DFT results

transition-state theory on rev-vdW-DF2//r2SCAN+rVV10 (no better than guessing on published processes) gives the initial uptake of Mo(CO)6 after the inhibitor 3-hexyne (100 Pa; a full layer wherever it stays) on bare W(110) surface versus an amorphous Si3N4 surface with 4.3 NH2 per nm² and 4.3 NH per nm² (10 Pa precursor partial pressure) (remark: this method missed its lab check on sticking probabilities; first steps on ideal surfaces, not a film's selectivity; one patch of a glass that a learned potential made; the limits are for a further step that takes 1 s or no time; the slab has a lower form; this approach missed its lab check on selectivity; uptake on W(110) is rough) a lower bound on log10(r_uptake on W(110) / r_uptake on Si3N4) at 350 °C of -15.3 and an upper bound on log10 of the uptake-rate ratio, W(110) to Si3N4, at 350 °C of -13.0.